Computed values

Crystal; Case; Functional; Remark; Result
CH₃C(CH)NH₂ adsorbed on the Rh(111) surface; -; RPBE//rev-vdW-DF2; the same calculation in rev-vdW-DF2 missed its lab check; E_f [CH₄(g)/NH₃(g)/H₂(g) reference] 3.32 eV
SiHSiH adsorbed on the Ru(101̄1) surface; -; r2SCAN+rVV10//rev-vdW-DF2; "the same calculation in rev-vdW-DF2 missed its lab check; an adsorbate has partly split"; E_form using SiH₄ gas and H₂ gas as references -5.16 eV
(CH₃)₃CN(ads) on O-precovered Mo(110) with an O areal density of 10.7 × 10^14 cm⁻²; supercell area of 1.12 nm²; optB88-vdW//rev-vdW-DF2; "the same calculation in rev-vdW-DF2 missed its lab check on clean surfaces; the layer has a lower arrangement that the search missed"; "E_f [CH₄(g)/NH₃(g)/H₂(g) reference] 0.68 eV; weakening of adsorption relative to the clean surface (positive if weaker) 0.10 eV"
single F-for-O substitution in an amorphous InGaZnO₄ model obtained by cooling at 270 K ps⁻¹; originally four-coordinate O site, 1.88 Å to Ga, 2.08 Å to In, 2.28 Å to Zn, 2.36 Å to In, Fermi level at the bottom of the conduction band, ½F₂ and ½O₂ as references; DD-PBE0; "a learned potential made the glass; not checked against measurements; one site in one model; includes a lasting rearrangement of the glass"; E_form, charge state -1 -0.23 eV